DFT results

We ran r2SCAN on RhCu4Al3 [P3m1] and found that its resistivity from phonons at 300 K (in the basal plane) is 11.82 μΩ cm, its resistivity from phonons at 300 K (along c) is 12.19 μΩ cm, its electron-phonon coupling constant λ is 0.244 and its electrons' mean free path at 300 K is 12.66 nm.